Formula & Space group & Theory & E$_{form}$ [eV per atom] & experiment \\
\hline
Li2CdOCl2 & Cmc21 & r2SCAN meta-GGA & -1.75 & - \\
nido-pentaborane (B$_5$H$_9$) & I4mm, no. 107 & r2SCAN+rVV10 & -0.04 & - \\
TlI-type silver(I) chloride & Cmcm, no. 63 & r2SCAN+rVV10 & -0.65 & AgCl (Fm-3m): formation enthalpy = -127 kJ/mol (298 K) \\
KBaHg2 & Fm-3m & DFT (PBE) & -0.36 & - \\